DFT results

compound, symmetry, method, result
barium lanthanum manganese nitride BaLa2Mn3N6, C2, r²SCAN, G 54 GPa; elastic modulus (E) 141 GPa
lutetium manganese oxide Lu2MnO4, Cccm, r²SCAN+U, computed energy gap 3.40 eV
Mn5Hg, C2/m, r²SCAN, mass per unit volume 8.36 g cm⁻³; energy relative to competing phases 16 meV per atom; cohesive energy 2.75 eV/atom; Fermi-level density of states 0.43 per eV per atom
Ru3O8, R3, r²SCAN, bulk modulus K 100 GPa
calcium cobalt iron nitride Ca2CoFe2N3, Cc, r²SCAN, computed energy gap 0.06 eV
PdLa2SiO6, P-1, "the learned potential PET-MAD, at its own relaxed structure and not DFT's", "mean atomic volume of the MLFF-optimized structure 15.82 Å³/atom; formation energy ΔEf with structures relaxed and evaluated by a machine-learned interatomic potential -2.886 eV/atom; ML-potential decomposition energy (negative if stable, all structures relaxed with the same potential) 121 meV per atom"
Hf3In2Ga, Pbcm, r²SCAN, formation energy from the elements -0.33 eV/atom
Ca5GeP2, Pnma, r²SCAN, formation energy from the elements -1.10 eV/atom
W2FeSn, Pmmm, r²SCAN, mass per unit volume 12.53 g cm⁻³; energy relative to competing phases 91 meV per atom; cohesive energy 5.87 eV/atom; Fermi-level density of states 0.50 per eV per atom
ordered Ga0.5Al0.5N, Pmc21, r²SCANh, mean atomic volume 10.8 Å³/atom
gold aluminum silicide Au2Al3Si5, Cmm2, r²SCAN, net magnetization 0.00 μB per atom
bismuth gallium oxide BiGaO2, Pna21, r²SCAN+rVV10, net magnetization 0.00 μB per atom